Simulation summary

MgRuSi2 in #63 by r2SCAN => magnitude of e²qQ/h at the Ru site 107 MHz, highest Ru NQR frequency 32.1 MHz, electric field gradient V_zz at Si -4.36 ×10²¹ V/m², silicon electric field gradient (EFG) asymmetry parameter 0.06